| Formula | System | Theory | Remark | Imaginary frequency of H with host atoms frozen, lowest of three modes [1/cm] | Frequency of the second-lowest of the three hydrogen vibrational modes with the host held fixed [1/cm] | Vibrational frequency ν_max of H (highest of 3 modes, fixed host) [1/cm] |
|---|---|---|---|---|---|---|
| single H atom inserted into amorphous Ru70Ta30 | in one cell, at the highest saddle of the easiest endless path, with nearby atoms Ru 1.70, Ru 1.76, Ta 1.98 Å away | DFT-r2SCAN | a learned potential made the glass | 549 | 1246 | 1706 |
| single H atom inserted into amorphous Ta50C25N25 | in one cell, at the highest saddle of the easiest endless path, with nearby atoms Ta 1.80, Ta 1.84, C 1.85, Ta 2.19, Ta 2.25 Å away | DFT-r2SCAN | a learned potential made the glass | 603 | 1286 | 1786 |